Simulation summary

Crystal; Space group; Case; Functional; Remark; Result
triclinic UV2O6; P-1, triclinic; -; r2SCAN+U; -; bulk modulus B 210 GPa
rhombohedral Ca2Pd3Ga; R-3m, rhombohedral; -; r2SCAN meta-GGA; -; atomic volume 18.7 A^3/atom
Cs3Sr2H7; I4/mmm; -; HSE06 hybrid DFT; -; theoretical smallest valence-to-conduction band separation at the same k-point 3.81 eV
Cu2ZnSiTe2Se2; C2; -; r2SCAN+rVV10; -; "density 5.60 g/cm³; decomposition energy (negative if stable) 42 meV per atom; cohesion energy 3.47 eV per atom"
tetragonal Na2SnBi; P4/mmm, tetragonal; -; r2SCAN+rVV10; -; atomic volume 26.6 A^3/atom
orthorhombic ScSI; Pmmn, orthorhombic; -; optB86b-vdW; -; E_form -1.71 eV per atom
tetragonal Bi2OSe2; P4/nmm, tetragonal; -; HSE06 hybrid DFT; -; "theoretical smallest valence-to-conduction band separation at the same k-point 1.11 eV; theoretical band gap with SOC 0.46 eV"
tetragonal ZnGaAlTe4; I-4, tetragonal; -; r2SCAN meta-GGA; -; bulk modulus B 35 GPa
orthorhombic ZnBe2Te3; Imm2, orthorhombic; -; r2SCAN+rVV10; -; "density 5.34 g/cm³; decomposition energy (negative if stable) 9 meV per atom; cohesion energy 3.30 eV per atom"
orthorhombic Bi2MoO6; Aea2, orthorhombic; silicon interstitial defect; r2SCAN, against HSE06's band edges; -; deepest defect level measured from the nearest band edge 1.08 eV
BaSrGdNbO6; P21; -; r2SCAN+rVV10; -; E_form -3.40 eV per atom
skutterudite Rh2Ge3Se3; -; -; G0W0 with spin-orbit coupling; -; theoretical VBM–CBM gap 1.09 eV
trigonal InGeSe3; P-31m, trigonal; -; r2SCAN+rVV10; -; E_form -0.52 eV per atom
tetragonal Sr2Cu6As5(107) surface; I4/mmm, tetragonal; -; r2SCAN meta-GGA; -; vacuum work function 4.04 eV
orthorhombic Ba4Mn3O10; Cmce, orthorhombic; -; a search for hops corrected in HSE06 (with a learned potential, which alone relaxed some or all structures); -; copper interstitial migration energy along the most favorable pathway (HSE06) 0.96 eV
cubic Tm3Pd8Sb4; Fm-3m, cubic; -; r2SCAN meta-GGA; 4f moments left out; magnetic moment per atom 0.00 μB per atom
1T-silicon ditelluride(01-13) surface; -; -; vdW-DF3-opt2; -; vacuum work function 4.96 eV
orthorhombic Y3Ni4P4(100) surface; Immm, orthorhombic; -; r2SCAN meta-GGA; -; r2SCAN molecular adsorption energy of NH3 -1.04 eV
monoclinic Er8Mn3Mo5O28; C2, monoclinic; -; r2SCAN+U; -; "modulus of rigidity 83 GPa; E 215 GPa"
orthorhombic ordered Zr0.25Ti0.75O2; Cmmm, orthorhombic; -; r2SCAN+U; -; E_form -3.39 eV per atom
Sr4Mg4ZnCo3(PO4)8; P1; -; r2SCAN+U; -; "modulus of rigidity 41 GPa; E 106 GPa"
tetragonal CaLa2Se4; I-42d, tetragonal; -; r2SCAN+rVV10; -; "modulus of rigidity 33 GPa; E 85 GPa"
tetragonal MgHgSi2As4; I-4, tetragonal; substitutional lithium on the magnesium site; the study of a defect (r2SCAN, against HSE06's band edges); -; "defect formation energy at mid-gap under the most favorable growth conditions 0.26 eV; E_form (lowest-energy defect site, midgap E_F, growth conditions favouring the defect) 0.26 eV"
Sr2CuZn2; C2/m; -; r2SCAN+rVV10; -; "equilibrium crystal shape (ECS) elongation 1.12; Wulff shape flatness 1.07; Wulff area fraction of the main facet family 18 %; weighted surface energy of the Wulff shape 0.708 J m⁻²; E_f of a 5 nm nanoparticle 0.010 eV per atom; equilibrium crystal shape (ECS) sphericity Ψ 0.93"
monoclinic Na2TlGdCl6; P21, monoclinic; -; r2SCAN+U, at the ground state's structure; -; estimated depth of the Ce³⁺ 5d level below the conduction band edge 1.00 eV
cubic ordered CdTe0.25Se0.75; P-43m, cubic; phosphorus interstitial defect; r2SCAN+rVV10; -; "interstitial phosphorus binding energy -2.28 eV; partial atomic volume of a single added P atom 27.5 Å3; net spin moment change of the simulation cell after inserting one phosphorus atom 1 Bohr magnetons"
monoclinic Sc30C40O; Pm, monoclinic; spin polarization neglected; r2SCAN meta-GGA; -; E_form -0.60 eV per atom
monoclinic Cu2In2TeS3; C2, monoclinic; chlorine interstitial defect; the study of a defect (r2SCAN, against HSE06's band edges); -; "defect formation energy at mid-gap under the most favorable growth conditions 2.33 eV; ΔE_f of the interstitial (E_F at mid-gap, μ of the pure element) 0.89 eV"
tetragonal PdCu3Au4(104) surface; P4/mmm, tetragonal; -; r2SCAN meta-GGA; -; vacuum work function 5.02 eV
monoclinic ordered Sr0.2Ca0.8O(31-2) surface; C2/m, monoclinic; -; the study of adsorption in HSE06 (starting from r2SCAN's structures); -; E_ad of F using HSE06 0.96 eV
trigonal YHf2N3(10-12) surface; P-3m1, trigonal; -; the study of adsorption in HSE06+D4 (starting from r2SCAN's structures); -; HSE06-D4 E_ad of H -0.65 eV
Mg2PN3; Cmc21; -; a calculation of effective masses (r2SCAN on HSE06's structure, without spin-orbit coupling); -; energy separation to the next band at the valence band maximum 0.01 eV